{"formula": "GeSi2O6", "sg": "C2/c", "case": "Cl on O's site, site 8f at 0.11 0.12 0.55, in the growth that favours it most", "xc": "r2SCAN with HSE06 band edges", "E_form at the VBM (q = +1) [eV]": -1.56, "E_form at the VBM (q = 0) [eV]": 2.44, "E_form at the VBM (q = -1) [eV]": 6.94}